Calculated properties

protolytic elimination of HCl from GeCl4 + (CH3)2NNH2 to form GeCl3NHN(CH3)2 in the gas phase by r2SCAN-D4//ωB97X-D3(BJ) → molar reaction enthalpy Δ$_{r}$H at T = 298 K 31.9 kJ/mol
homogeneous gas reaction Nb(CH$_{3}$O)$_{5}$ + O → Nb(CH$_{3}$O)$_{4}$(HCHO) + OH (abstraction by O) by r2SCAN-D4//ωB97X-D3(BJ) (remark: the same calculation in ωB97M-V missed its lab check on transition metals' reaction enthalpies) → molar reaction enthalpy Δ$_{r}$H at T = 298 K -71.2 kJ/mol
bimolecular gas-phase abstraction step NH$_{2}$ + Ta(CH$_{3}$)$_{3}$Cl$_{2}$ → NH$_{3}$ + Ta(CH$_{2}$)(CH$_{3}$)$_{2}$Cl$_{2}$ by PBE0-D3(BJ)//ωB97X-D3(BJ) (remark: the same calculation in ωB97M-V missed its lab check on transition metals' reaction enthalpies) → molar reaction enthalpy Δ$_{r}$H at T = 298 K -42.3 kJ/mol
the gas-phase protolysis Ir(EtCp)(CO)2 + HI → IrI(CO)2 + EtCpH, EtCpH: 1-ethylcyclopentadiene by r2SCAN-D4//ωB97X-D3(BJ) (remark: the same calculation in ωB97M-V missed its lab check on transition metals' reaction enthalpies) → molar reaction enthalpy Δ$_{r}$H at T = 298 K 67.0 kJ/mol
the gas-phase protolysis RuOF4 + (CH3)2NNH2 → RuO(CH3N(CH3)NH)F3 + HF by r2SCAN-D4//ωB97X-D3(BJ) (remark: the same calculation in ωB97M-V missed its lab check on transition metals' reaction enthalpies; spin-contaminated) → molar reaction enthalpy Δ$_{r}$H at T = 298 K -131.3 kJ/mol
gas-phase protolysis WH2Cp2 + CH3SH → WH(CH3S)Cp2 + H2 by PBE0-D3(BJ)//ωB97X-D3(BJ) (remark: the same calculation in ωB97M-V missed its lab check on transition metals' reaction enthalpies) → molar reaction enthalpy Δ$_{r}$H at T = 298 K -28.9 kJ/mol
gas-phase oxygen transfer Ir(hfac)(CO) + N2O → IrO(hfac)(CO) + N2, hfac: hexafluoroacetylacetonate by PBE0-D3(BJ)//ωB97X-D3(BJ) (remark: the same calculation in ωB97M-V missed its lab check on transition metals' reaction enthalpies; strong spin-orbit coupling is left out) → molar reaction enthalpy Δ$_{r}$H at T = 298 K -198.1 kJ/mol
SiH$_{3}$N(CH$_{3}$)$_{2}$ + CH$_{3}$SH → SiH$_{3}$SCH$_{3}$ + HN(CH$_{3}$)$_{2}$ (gas-phase protonolysis) by r2SCAN-D4//ωB97X-D3(BJ) → molar reaction enthalpy Δ$_{r}$H at T = 298 K -7.8 kJ/mol
vapor-phase conversion of PtCl2(CO) into PtHCl2F(CO) via HF oxidative addition by PBE0-D3(BJ)//ωB97X-D3(BJ) (remark: the same calculation in ωB97M-V missed its lab check on transition metals' reaction enthalpies; a species has a lower, rearranged form) → molar reaction enthalpy Δ$_{r}$H at T = 298 K 61.9 kJ/mol
Si(OCH$_{3}$)$_{4}$ + HBr → SiBr(OCH$_{3}$)$_{3}$ + CH$_{3}$OH (gas-phase protonolysis) by ωB97M-V//ωB97X-D3(BJ) → molar reaction enthalpy Δ$_{r}$H at T = 298 K 17.4 kJ/mol, ΔG$_{rxn}$ (100 °C, 1 bar) 10.2 kJ/mol, ΔG$_{rxn}$ (200 °C, 1 bar) 7.7 kJ/mol, ΔG$_{rxn}$ (300 °C, 1 bar) 5.1 kJ/mol, ΔG$_{rxn}$ (400 °C, 1 bar) 2.5 kJ/mol
vapor-phase conversion of RuCl4 and Zn(C2H5)2 into Ru(C2H5)Cl3 and Zn(C2H5)Cl by exchange of ligands by PBE0-D3(BJ)//ωB97X-D3(BJ) (remark: not checked against measurements; a ground state's spin is unsure) → molar reaction enthalpy Δ$_{r}$H at T = 298 K -148.1 kJ/mol
gas-phase formation of SiHF$_{3}$ and SiHCl$_{2}$F from SiF$_{4}$ and SiH$_{2}$Cl$_{2}$ via ligand exchange by CCSD(T)//ωB97X-D3(BJ) (remark: not checked against measurements) → molar reaction enthalpy Δ$_{r}$H at T = 298 K 1.8 kJ/mol
gas-phase oxygen transfer Rh(MeCp) + N2O → RhO(MeCp) + N2 by CCSD(T)//ωB97X-D3(BJ) (remark: the same calculation in ωB97M-V missed its lab check on transition metals' reaction enthalpies) → molar reaction enthalpy Δ$_{r}$H at T = 298 K -335.2 kJ/mol
homogeneous gas reaction B(CH$_{3}$)$_{3}$ + O → B(CH$_{2}$)(CH$_{3}$)$_{2}$ + OH (abstraction by O) by CCSD(T)//ωB97X-D3(BJ) → molar reaction enthalpy Δ$_{r}$H at T = 298 K -24.6 kJ/mol
the gas-phase protolysis MoO2(acac)2 + CH3OH → MoO2(CH3O)(acac) + Hacac, Hacac: acetylacetone (enol), acac: acetylacetonate by PBE0-D3(BJ)//ωB97X-D3(BJ) (remark: the same calculation in ωB97M-V missed its lab check on transition metals' reaction enthalpies) → molar reaction enthalpy Δ$_{r}$H at T = 298 K 14.4 kJ/mol
vapor-phase conversion of Mo(C$_{6}$H$_{6}$)(CO)$_{2}$ into Mo(SiH$_{2}$Cl)(C$_{6}$H$_{6}$)Cl(CO)$_{2}$ via SiH$_{2}$Cl$_{2}$ oxidative addition by PW6B95-D3(BJ)//ωB97X-D3(BJ) (remark: the same calculation in ωB97M-V missed its lab check on transition metals' reaction enthalpies; the path may end in a higher isomer of the product) → molar reaction enthalpy Δ$_{r}$H at T = 298 K -105.3 kJ/mol